Calculated properties

## bixbyite In<sub>2</sub>O<sub>3</sub>, C<sub>In</sub> defect, C2-symmetric In site, charge +1, C relaxed off the site, like an interstitial beside a vacancy
r2SCAN + T-matrix results
remark: not checked against measurements; the defect's scattering is probably a little low; a charged defect's resonance can depend on the cell's size; rough, as an atom is too loosely held to be harmonic
lowest resonant phonon-scattering frequency (sharp or broad, from the scattering phase shifts): 2.3 THz

## β-Ga<sub>2</sub>O<sub>3</sub> (C2/m), Be<sub>Ga</sub>-Hf<sub>Ga</sub> complex, charge +1, spin 1/2, on the Ga site with 4 O at a mean 1.84 Å and the Ga site with 6 O at a mean 2.00 Å, about C1 symmetry, nucleus: Ga with 4 O at 1.83 to 1.88 Å, 3.35 Å from the atom with the most spin
r2SCAN on HSE06 geometries results
quadrupole coupling eQVzz/h of ⁶⁹Ga: 21.2 MHz
net spin on the atom (in its Voronoi cell): 0.000 electrons

## amorphous In-Ga-Zn oxide (In:Ga:Zn = 2:3:1), Ga atom (bonded to 4 O at 1.82 to 1.87 Å), defect-free, quenched sample 8
r2SCAN meta-GGA results
remark: such values missed their lab check; a learned potential made the glass
quadrupole coupling C_Q of ⁷¹Ga: 16.9 MHz
field-gradient asymmetry η: 0.71

## gaseous Ta(NEt)Cl3, name: trichloro(ethylimido)tantalum
G0W0@ωB97X-D3(BJ)//ωB97X-D3(BJ) results
remark: not checked against measurements
binding energy of occupied level 1 (counted from the highest, with levels of like energy grouped): 10.1 eV
binding energy of occupied level 2 (counted from the highest, with levels of like energy grouped): 11.8 eV
binding energy of occupied level 3 (counted from the highest, with levels of like energy grouped): 12.3 eV
binding energy of occupied level 4 (counted from the highest, with levels of like energy grouped): 12.9 eV
binding energy of occupied level 5 (counted from the highest, with levels of like energy grouped): 13.5 eV
binding energy of occupied level 6 (counted from the highest, with levels of like energy grouped): 13.6 eV